DFT results

DFT-LDA predicts that Be-Ti co-doped wurtzite AlN with 12.5% Be and 12.5% Ti on the cation sites (zero stress, single Al36Be6Ti6N48 SQS, homogeneous polarization switching via the nonpolar h-BN-like phase) (remark: the same calculation in r2SCAN+rVV10 missed its lab check; real films switch at far lower fields) has an intrinsic coercive field for forward switching, from the steepest slope of the energy path of 15.1 MV/cm and an intrinsic Ec from the steepest slope of the path (backward) of 15.8 MV/cm.
r²SCAN predicts that polar orthorhombic (Pca21) Hf0.5Zr0.5O2 with Sc on 3.12% of the cation sites and F on 1.56% of the anion sites (stress-free, one quasi-random Zr16Hf15ScO63F cell, uniform polarization reversal through the tetragonal structure) (remark: the same calculation in r2SCAN+rVV10 missed its lab check; real films switch at far lower fields) has an intrinsic coercive field for forward switching, from the steepest slope of the energy path of 14.4 MV/cm and an intrinsic Ec from the steepest slope of the path (backward) of 13.6 MV/cm.
DFT-LDA predicts that polar orthorhombic (Pca21) ZrO2 ((101) thin film, +2% biaxial misfit strain, collective polarization reversal with O²⁻ moving across the cation layers, via space group Pbcm) (remark: the same calculation in r2SCAN+rVV10 missed its lab check; real films switch at far lower fields) has an intrinsic coercive field for forward switching, from the steepest slope of the energy path of 16.9 MV/cm and an intrinsic Ec from the steepest slope of the path (backward) of 16.9 MV/cm.
r²SCAN gives B4 Zn0.67Mg0.33O with 4.17% Se occupancy of the anion site (zero stress, single Zn32Mg16O46Se2 SQS, homogeneous polarization switching via the nonpolar h-BN-like phase) (remark: the same calculation in r2SCAN+rVV10 missed its lab check; real films switch at far lower fields) an intrinsic coercive field for forward switching, from the steepest slope of the energy path of 13.3 MV/cm and an intrinsic Ec from the steepest slope of the path (backward) of 12.3 MV/cm.
GGA-PBEsol gives HfO2:(Mg,Nb) in the polar Pca2₁ phase, on 3.12% and 6.25% of cation sites respectively (no applied stress, one quasirandom Hf29Nb2MgO64 supercell, single-domain homogeneous reversal by way of the T phase (P4_2/nmc)) (remark: the same calculation in r2SCAN+rVV10 missed its lab check; real films switch at far lower fields) an intrinsic coercive field for forward switching, from the steepest slope of the energy path of 14.8 MV/cm and an intrinsic Ec from the steepest slope of the path (backward) of 16.1 MV/cm.
r²SCAN gives w-AlN:Y with Y at 8.33% of cation sites ((0001) epitaxial film, biaxial strain of -1%, alloy modelled by one Al44Y4N48 SQS, spatially uniform P reversal passing through hexagonal BN-like layers) (remark: the same calculation in r2SCAN+rVV10 missed its lab check; real films switch at far lower fields) an intrinsic coercive field for forward switching, from the steepest slope of the energy path of 39.5 MV/cm and an intrinsic Ec from the steepest slope of the path (backward) of 39.5 MV/cm.
DFT-LDA gives polar orthorhombic (Pca21) Hf0.5Zr0.5O2 with Sc on 6.25% of the cation sites and H on 3.12% of the anion sites (no applied stress, one quasirandom Hf15Zr15Sc2O62H2 supercell, single-domain homogeneous reversal by way of the T phase (P4_2/nmc)) (remark: the same calculation in r2SCAN+rVV10 missed its lab check; real films switch at far lower fields) an intrinsic coercive field for forward switching, from the steepest slope of the energy path of 13.0 MV/cm and an intrinsic Ec from the steepest slope of the path (backward) of 12.6 MV/cm.
DFT-LDA predicts that polar orthorhombic (Pca21) Hf0.5Zr0.5O2 with Ca on 6.25% of the cation sites and Ta on 12.5% of the cation sites (stress-free, one quasi-random Hf13Zr13Ta4Ca2O64 cell, uniform polarization reversal through the tetragonal structure) (remark: the same calculation in r2SCAN+rVV10 missed its lab check; the tetragonal structure is distorted; real films switch at far lower fields) has an intrinsic coercive field for forward switching, from the steepest slope of the energy path of 12.5 MV/cm and an intrinsic Ec from the steepest slope of the path (backward) of 14.7 MV/cm.
GGA-PBEsol gives polar orthorhombic (Pca21) ZrO2 with uncompensated vacancies on 1.56% of the O sites ((001) film at 0% biaxial strain, Zr32O63 cell, uniform polarization reversal with oxygen crossing the cation planes, through Pbcm) (remark: the same calculation in r2SCAN+rVV10 missed its lab check; real films switch at far lower fields) an intrinsic coercive field for forward switching, from the steepest slope of the energy path of 13.7 MV/cm and an intrinsic Ec from the steepest slope of the path (backward) of 13.7 MV/cm.
GGA-PBEsol predicts that HfO2:La (Pca2₁, 6.25% cation-site substitution, 1.56% of O sites vacant for charge balance) (uniform cation-plane-crossing switching path through Pbcm (oxygen crosses), (001) film, ε_biax = 0%, one quasirandom Hf30La2O63 cell) (remark: the same calculation in r2SCAN+rVV10 missed its lab check; real films switch at far lower fields) has an intrinsic coercive field for forward switching, from the steepest slope of the energy path of 18.2 MV/cm and an intrinsic Ec from the steepest slope of the path (backward) of 17.9 MV/cm.
DFT-LDA predicts that Na-Y co-doped wurtzite ZnO with 16.7% Na and 16.7% Y on the cation sites (zero stress, single Zn32Na8Y8O48 SQS, homogeneous polarization switching via the nonpolar h-BN-like phase) (remark: the same calculation in r2SCAN+rVV10 missed its lab check; real films switch at far lower fields) has an intrinsic coercive field for forward switching, from the steepest slope of the energy path of 9.7 MV/cm and an intrinsic Ec from the steepest slope of the path (backward) of 8.4 MV/cm.
DFT-LDA gives Ti-doped polar orthorhombic ZrO2 (Pca2₁) with Ti on 12.5% of cation sites (uniform cation-plane-crossing switching path through Pbcm (oxygen crosses), (001) film, ε_biax = +2%, one quasirandom Zr28Ti4O64 cell) (remark: the same calculation in r2SCAN+rVV10 missed its lab check; real films switch at far lower fields) an intrinsic coercive field for forward switching, from the steepest slope of the energy path of 12.5 MV/cm and an intrinsic Ec from the steepest slope of the path (backward) of 12.3 MV/cm.
GGA-PBEsol predicts that Ge-doped polar orthorhombic Hf0.75Zr0.25O2 (Pca2₁) with Ge on 3.12% of cation sites (no applied stress, one quasirandom Hf23Zr8GeO64 supercell, single-domain homogeneous reversal by way of the T phase (P4_2/nmc)) (remark: the same calculation in r2SCAN+rVV10 missed its lab check; real films switch at far lower fields) has an intrinsic coercive field for forward switching, from the steepest slope of the energy path of 12.9 MV/cm and an intrinsic Ec from the steepest slope of the path (backward) of 12.2 MV/cm.
GGA-PBEsol predicts that polar orthorhombic (Pca21) Hf0.75Zr0.25O2 with Gd on 12.5% of the cation sites and compensating vacancies on 3.12% of the O sites (stress-free, one quasi-random Hf21Zr7Gd4O62 cell, uniform polarization reversal with the polar and spacer layers swapping roles) (remark: the same calculation in r2SCAN+rVV10 missed its lab check; real films switch at far lower fields) has an intrinsic coercive field for forward switching, from the steepest slope of the energy path of 8.2 MV/cm and an intrinsic Ec from the steepest slope of the path (backward) of 1.1 MV/cm.
r2SCAN+rVV10 predicts that wurtzite AlN with Li on 4.17% of the cation sites and Hf on 8.33% of the cation sites (stress-free, one quasi-random Al42Hf4Li2N48 cell, uniform polarization reversal through the layered hexagonal structure) (remark: this method missed its lab check; real films switch at far lower fields) has an intrinsic coercive field for forward switching, from the steepest slope of the energy path of 22.5 MV/cm and an intrinsic Ec from the steepest slope of the path (backward) of 22.1 MV/cm.
r²SCAN gives ZrO2:Nd (Pca2₁, 6.25% cation-site substitution, 1.56% of O sites vacant for charge balance) (uniform cation-plane-crossing switching path through Pbcm (oxygen crosses), (001) film, ε_biax = -2%, one quasirandom Zr30Nd2O63 cell) (remark: the same calculation in r2SCAN+rVV10 missed its lab check; real films switch at far lower fields) an intrinsic coercive field for forward switching, from the steepest slope of the energy path of 15.5 MV/cm and an intrinsic Ec from the steepest slope of the path (backward) of 14.0 MV/cm.